One impact of a neutral 25 eV Kr atom on reconstructed F-terminated amorphous SiO<sub>2</sub> (incident along the normal, on a line that passes 0.56 Å from F 1.4 Å below the top and 0.92 Å from Si 2.3 Å below the top, slab at 0 K) was studied in r2SCAN molecular dynamics (remark: one trajectory, not a mean; a learned potential made the glass), where its nearest approach of the impinging particle to any fluorine atom equals 1.84 angstrom, its nearest approach of the impinging particle to any oxygen atom equals 2.29 angstrom and its nearest approach of the impinging particle to any silicon atom equals 1.96 angstrom.
Within r2SCAN molecular dynamics, one impact of a neutral 50 eV Ar atom on Si(111):H (one H per top Si atom) after exchange of 7.8 H per nm² for F (incident along the normal, aimed at a point 0.1 Å from the highest Si atom, on a line that passes 0.10 Å from F 1.6 Å above the top and 0.10 Å from Si at the top, slab at 0 K) (remark: one trajectory, not a mean) is found to have a nearest approach of the impinging particle to any fluorine atom of 1.27 angstrom, a nearest approach of the impinging particle to any silicon atom of 2.51 angstrom, a maximum Si recoil energy in the slab of 32.79 eV and a maximum F recoil energy in the slab of 11.39 eV.